Computed values

beta-Ge3N4, nitrogen-on-germanium antisite defect, chemical potentials set by the host's decomposition products; r2SCAN with HSE06 band edges; formation energy with Fermi level in mid gap 7.80 eV
orthorhombic Ca2Si (Pnma, No. 62), carbon incorporated on the silicon sublattice, at the chemical potential limit most favorable to the defect; r2SCAN with HSE06 band edges; formation energy with Fermi level in mid gap 1.70 eV
Ag2ZnSiTe4 (I-4, No. 82), lithium incorporated on the zinc sublattice, at the chemical potential limit most favorable to the defect; r2SCAN+rVV10 with HSE06 band edges; formation energy with Fermi level in mid gap -0.06 eV
Zn2TeSe (P-4m2), Te on Zn's site, in the growth that favours it most; r2SCAN+rVV10 with HSE06 band edges; formation energy with Fermi level in mid gap 1.98 eV